compound, symmetry, system, functional, lattice parameter a [Å], c [Å], density ρ [g cm⁻³], mean NN distance [Å], smallest first-neighbour distance of titanium [Å], largest Ti–ligand distance in the first coordination shell [Å]
TiLi₂N₂, P3̄m1, +1.2% uniaxial strain along [1-100], r2SCAN meta-GGA, 3.091, 5.356, 3.388, 1.993, 2.103, 2.124